First-principles data

reaction Al(CH3CH(CH2)CH3)2(EtCp)* → Al(CH3CH(CH2)CH3)(EtCp)* + CH3CH(CH2)CH3* on Al/Ni-terminated NiAl(110) | rev-vdW-DF2 | Al-C bond length in the transition state (breaking bond) 3.12 Å | magnitude of the imaginary frequency at the transition state in the rigid-slab approximation 41 cm^-1 | q_ads(TS), net Bader charge -0.34 e | zero-point energy contribution to the forward activation barrier -0.01 eV
the reaction Al(CH3CH(CH2)CH3)2F* → Al(CH3CH(CH2)CH3)F* + CH3CH(CH2)CH3* on Al-terminated γ-TiAl(110) | rev-vdW-DF2 | Al-C bond length in the transition state (breaking bond) 2.63 Å | magnitude of the imaginary frequency at the transition state in the rigid-slab approximation 91 cm^-1 | q_ads(TS), net Bader charge -1.23 e | zero-point energy contribution to the forward activation barrier -0.01 eV
ligand loss from Al(CH₃CH(CH₂)CH₃)2Cl* to give Al(CH₃CH(CH₂)CH₃)Cl* and CH₃CH(CH₂)CH₃* on aluminum/iridium-terminated IrAl(110) | rev-vdW-DF2 | Al-C bond length in the transition state (breaking bond) 2.78 Å | magnitude of the imaginary frequency at the transition state in the rigid-slab approximation 107 cm^-1 | q_ads(TS), net Bader charge 0.05 e | zero-point energy contribution to the forward activation barrier 0.03 eV
reaction Al(CH3CH(CH2)CH3)2(N(CH3)2)* → Al(CH3CH(CH2)CH3)(N(CH3)2)* + CH3CH(CH2)CH3* on Al/Sc-terminated Al3Sc(111) | rev-vdW-DF2 | Al-C bond length in the transition state (breaking bond) 2.95 Å | magnitude of the imaginary frequency at the transition state in the rigid-slab approximation 83 cm^-1 | q_ads(TS), net Bader charge -1.14 e | zero-point energy contribution to the forward activation barrier -0.01 eV